ordered GaP$_{0.8}$As$_{0.2}$ (R3m, No. 160) by DFT (r2SCAN) → E$_{form}$ -0.51 eV per atom
InSiTi (Cmcm, No. 63) by r2SCAN+SOC → E$_{form}$ -0.28 eV per atom
Li2ZnSnSe2Te2 (C2) by PET-OMat-S (machine-learned potential) → E$_{form}$ -0.69 eV per atom
AlCuNiZr (F$\bar{4}$3m, No. 216) by WC → E$_{form}$ -0.53 eV per atom
Au$_2$GaSb (R$\bar{3}$m, No. 166) by DFT (PBEsol) → E$_{form}$ -0.08 eV per atom
BaPb$_2$Te$_3$ (P$\bar{3}$m1, No. 164) by AM05 → E$_{form}$ -0.89 eV per atom
CN$_3$Ta$_3$W (Pm, No. 6) by DFT (PBEsol) → E$_{form}$ -1.01 eV per atom
Ta$_2$TiW$_3$ (Cmmm, No. 65) by DFT (r2SCAN) → E$_{form}$ -0.03 eV per atom
ordered Mg$_{0.5}$Hg$_{0.5}$S (Cm, No. 8) by hybrid DFT (HSE06) → E$_{form}$ -0.83 eV per atom
NP$_3$Sc$_4$ (Pm$\bar{3}$m, No. 221) by DFT (PBEsol) → E$_{form}$ -1.42 eV per atom
Ga$_4$HfSc$_3$Ta$_4$ (I4mm, No. 107) by WC (remark: doubtful: it includes the strain energy of another functional's geometry) → E$_{form}$ -0.36 eV per atom
Ag3Al (Cmmm) by hybrid DFT (HSE06) → E$_{form}$ -0.04 eV per atom
B$_6$Mo$_2$W (R$\bar{3}$m, No. 166) by RPA@r2SCAN → E$_{form}$ -0.21 eV per atom
Sb$_3$Te$_2$ (R$\bar{3}$m, No. 166) by RPA@r2SCAN → E$_{form}$ -0.02 eV per atom
MgGa2GeN4 (I-42m) by DFT (r2SCAN) → E$_{form}$ -0.67 eV per atom
smithsonite (zinc carbonate) (R$\bar{3}$c, No. 167) by DFT-LDA → E$_{form}$ -1.87 eV per atom; vs experiment: formation enthalpy -194.2 kcal/mol (precipitated)
OS$_2$Sr$_3$ (P$\bar{3}$m1, No. 164) by SevenNet-0 (machine-learned potential) → E$_{form}$ -2.27 eV per atom
LaMg$_4$Zn (P4/mmm, No. 123) by DFT (r2SCAN) → E$_{form}$ -0.07 eV per atom
Al$_3$As$_2$P (P6$_3$mc, No. 186) by DFT-LDA (remark: doubtful: it includes the strain energy of another functional's geometry) → E$_{form}$ -0.50 eV per atom
MgPt$_2$Si$_2$ (C2/m, No. 12) by r2SCAN-L (remark: doubtful: it includes the strain energy of another functional's geometry) → E$_{form}$ -0.61 eV per atom
Ru$_3$Ta (Pm$\bar{3}$m, No. 221) by RPA@r2SCAN → E$_{form}$ -0.20 eV per atom
Ag$_2$GeMgS$_4$ (I$\bar{4}$2m, No. 121) by SevenNet-l3i5 (machine-learned potential) → E$_{form}$ -0.53 eV per atom
As$_3$Ge$_2$HgMgP (P1, No. 1) by r2SCAN+rVV10 (remark: doubtful: it includes the strain energy of another functional's geometry) → E$_{form}$ -0.17 eV per atom
Ag2MnGeS4 (I-4) by DFT-LDA (remark: doubtful: it includes the strain energy of another functional's geometry) → E$_{form}$ -0.28 eV per atom